Simulation summary

We ran HSE06 on Hᵢ in BN (F4̄3m, #216) (charge 0, spin 1/2, about C3v symmetry, nucleus: N with 4 B at 1.51 to 1.57 Å, 1.51 Å from the atom with the most spin, mean of 3 alike) and found that its principal component of A(¹⁴N) with the smallest absolute value is -1.91 MHz, its principal component of A(¹⁴N) with the second-largest magnitude is -5.86 MHz, its ¹⁴N hyperfine A-tensor eigenvalue with the largest absolute value is -6.74 MHz and its core-polarization correction to the ¹⁴N Fermi-contact hyperfine coupling is -0.06 MHz.
We ran HSE06 on Cr_{Ga} in wurtzite GaN (P6₃mc, #186) (charge +1, spin 1, about C3v symmetry, nucleus: N with 1 Cr at 1.88 Å and 3 Ga at 1.99 Å, 1.88 Å from the atom with the most spin, mean of 4 alike) and found that its principal component of A(¹⁴N) with the smallest absolute value is -3.50 MHz, its principal component of A(¹⁴N) with the second-largest magnitude is -3.71 MHz, its ¹⁴N hyperfine A-tensor eigenvalue with the largest absolute value is -6.83 MHz and its core-polarization correction to the ¹⁴N Fermi-contact hyperfine coupling is 1.09 MHz.